## coincidence interface of Al3Sc(111) with Ti-terminated TiN(111), coincidence-site match of 1:4 surface cells, θ = 0°, TiN strain -3.4%, -3.4%
PBEsol results
remark: not checked against measurements; an idealized interface; the partner is strained, as a thick film wouldn't be; its electronic or magnetic state is unsure
Wcl inside Al3Sc (interfacial Al3Sc layer stays attached): 2.85 J/m2

## the coincidence interface of Al3Sc(111) with N-terminated wurtzite AlN(000-1), matched at 4:13 surface cells, rotated by 13.9°, AlN strained by 3.2% and 3.2%
r2SCAN+rVV10 results
remark: not checked against measurements; an idealized interface; a lower structure may exist
Wcl inside Al3Sc (interfacial Al3Sc layer stays attached): 2.27 J/m2

## coincidence interface of Al3Sc(111) with Ti(0001), near-coincidence match 1:4, rotated through 0°, Ti layer strained in plane by -1.6% and -1.6%
RPBE results
remark: not checked against measurements; an idealized interface
Wcl inside Al3Sc (interfacial Al3Sc layer stays attached): 2.18 J/m2